Simulation summary

## α-cristobalite SiO2(101) slab bearing 4.9 single silanols (≡Si-OH) per square nanometer of surface, band of the symmetric C-H stretch of CH3 bonded to Hf (one mode per cell) at the reacting site after the step O-H* + HfCp2Me2 → O-Hf(C5H5)2Me* + CH4, A_cell = 1.6 nm²
PBEsol results
remark: not checked against measurements; the product may have lower forms; rough, from few k-points
sum of the two in-plane components of the infrared intensity per cell: 34 km/mol

## OH-functionalized 4H-SiC(0001) with one group per top-layer Si atom, band of the Si-O stretch of OH bonded to Si (the higher in wavenumber of 2 such; one mode per cell) at the reacting site after the step O-H* + Hf(NMe2)4 → O-Hf(NMe2)3* + HNMe2, A_cell = 1.0 nm²
r²SCAN+rVV10 results
remark: not checked against measurements; an idealized termination; the product may have lower forms
infrared band strength per cell for out-of-plane polarisation: 12 km/mol

## bare Mo(110), band of the symmetric stretch of H bonded to Mo and Si (mixed with the antisymmetric stretch of H bonded to Mo and Si; 2 modes per cell) at the reacting site before the step Cl* + SiH3* → SiH3Cl (earlier: SiH3Cl dissociates at its bond to Cl), 1.1 nm² cell
r²SCAN+rVV10 results
remark: not checked against measurements
infrared band strength per cell for out-of-plane polarisation: 20 km/mol

## β-Si3N4(0001) surface terminated with 6.0 NH2 and 6.0 NH per nm², band of the rock of CH3 bonded to C (mixed with the rock of CH2 bonded to C and N; the lower in wavenumber of 2 such; one mode per cell) at the reacting site before the step N-Hf(NH2)(NEtMe)2* + NH3 → N-Hf(NH2)2(NEtMe)* + HNEtMe (earlier: Hf(NEtMe)4 binds at N-H and loses NEtMe as HNEtMe, then NH3 replaces the grafted group's NEtMe with NH2, releasing HNEtMe), A_cell = 1.5 nm²
rev-vdW-DF2 results
remark: not checked against measurements
infrared band strength per cell for out-of-plane polarisation: 7.2 km/mol

## H/Si(100)-(2×1) at 1 ML coverage (one H on each dimerized Si), band of the antisymmetric deformation of CH3 bonded to Si (6 modes per cell) at the reacting site after the step Si-H* + SiMe3(NMe2) → Si-SiMe3* + HNMe2, A_cell = 1.2 nm²
r²SCAN+rVV10 results
remark: not checked against measurements; the product may have lower forms
infrared band strength per cell for out-of-plane polarisation: 8.5 km/mol

## (0001)-oriented α-Al2O3 with a hydroxylated surface (15.3 bridging OH sites/nm²), band of the umbrella of CH3 bonded to Si (3 modes per cell) at the reacting site before the step O-SiMe3* + TiCl4 → O-TiCl3* + SiMe3Cl (earlier: SiMe3(NMe2) binds at O-H and loses NMe2 as HNMe2), A_cell = 1.4 nm²
r²SCAN+rVV10 results
remark: not checked against measurements
infrared band strength per cell for out-of-plane polarisation: 31 km/mol

## Ge(001)-2×1 with adsorbed H on all spectator sites, band of the rock of GeH3 bonded to Ge (4 modes per cell) at the reacting site after the step Ge2H6(g) → GeH3* + GeH3* (at the two atoms of one dimer (bare Ge and bare Ge)), A_cell = 2.6 nm²
PBEsol results
remark: not checked against measurements; the product may have lower forms; rough, from few k-points
sum of the two in-plane components of the infrared intensity per cell: 74 km/mol

## diamond (111) slab with every top-layer C capped by a single H, band of the torsion of CH3 bonded to N (mixed with the skeletal bend at Hf bonded to C and three N; Hf-N stretch of N bonded to two C and Hf; the lower in wavenumber of 2 such; one mode per cell) at the reacting site after the step C-H* + Hf(NMe2)4 → C-Hf(NMe2)3* + HNMe2, A_cell = 0.9 nm²
PBEsol results
remark: not checked against measurements; the product may have lower forms; less sure, as it couples to atoms that were held
infrared band strength per cell for out-of-plane polarisation: 4.5 km/mol

## amorphous InGaZnO4 with 6.9 OH/nm², band of the bend of OH bonded to two Ga (one mode per cell) at the reacting site after the step O-GaMe2* + H2O → O-GaMe(OH)* + CH4 (earlier: GaMe3 binds at O-H and loses Me as CH4), A_cell = 1.2 nm²
rev-vdW-DF2 results
remark: not checked against measurements; one small patch, and a learned potential made the glass; the product may have lower forms
infrared band strength per cell for out-of-plane polarisation: 25 km/mol

## hydroxylated monoclinic HfO2(-111), with 2.3 terminal OH and 2.3 bridging OH per nm², band of the bend of OH bonded to two Hf (the 4th highest in wavenumber of 4 such; one mode per cell) at the reacting site after the step O-H* + SiH3(NSi2H6) → O-SiH3* + disilazane, 1.3 nm² cell
PBEsol results
remark: not checked against measurements; the product may have lower forms
infrared band strength per cell for out-of-plane polarisation: 12 km/mol

## MgO(111) hydroxylated to 13.1 bridging OH per nm², band of the bend of OH bonded to three Mg (mixed with the bend of OH bonded to Hf and three Mg; the 3rd highest in wavenumber of 4 such; 3 modes per cell) at the reacting site after the step O-H* + Hf(NMe2)4 → O-Hf(NMe2)3* + HNMe2, A_cell = 0.9 nm²
PBEsol results
remark: not checked against measurements; the product may have lower forms; rough, from few k-points
sum of the two in-plane components of the infrared intensity per cell: 310 km/mol

## clean Ir(111), band of the scissor of CH2 bonded to two C (2 modes per cell) at the reacting site after the step Ru(EtCp)2 → C14H17Ru* + H* (Ru(EtCp)2 dissociates at a C-H bond of an ethyl's CH3), A_cell = 1.0 nm²
r²SCAN+rVV10 results
remark: not checked against measurements; the product may have lower forms
infrared band strength per cell for out-of-plane polarisation: 1.7 km/mol

## otherwise H-saturated 2×1 Si0.75Ge0.25(001) surface, band of the antisymmetric Si-H stretch of SiH3 bonded to Si (4 modes per cell) at the reacting site after the step Si2H6(g) → SiH3* + SiH3* (at the two atoms of one dimer (bare Si and bare Si)), A_cell = 2.4 nm²
r²SCAN+rVV10 results
remark: not checked against measurements; the product may have lower forms
infrared band strength per cell for out-of-plane polarisation: 17 km/mol

## clean Rh(111), band of the rock of CH3 bonded to C (mixed with the twist of CH2 bonded to C and Rh; the 4th highest in wavenumber of 4 such; one mode per cell) at the reacting site after the step ZnEt2 → ZnEt* + Et*, A_cell = 1.0 nm²
PBEsol results
remark: not checked against measurements; the product may have lower forms
infrared band strength per cell for out-of-plane polarisation: 0.1 km/mol

## clean Ru(0001), band of the C-C stretch of CH bonded to two C (mixed with the bend of CH bonded to two C and Ru; C-C stretch of CH bonded to two C and Ru; one mode per cell) at the reacting site before the step C5H5* + H* → CpH (earlier: CpH dissociates at a bond to H), A_cell = 1.0 nm²
rev-vdW-DF2 results
remark: not checked against measurements
infrared band strength per cell for out-of-plane polarisation: 0.0 km/mol

## clean Si0.25Ge0.75(001)-2×1, band of the antisymmetric C-H stretch of CH3 bonded to Si (2 modes per cell) at the reacting site after the step SiH3CH3(g) → SiH2CH3* + H* (at the two atoms of one dimer (bare Si and bare Si)), A_cell = 2.5 nm²
r²SCAN+rVV10 results
remark: not checked against measurements; the product may have lower forms
infrared band strength per cell for out-of-plane polarisation: 3.4 km/mol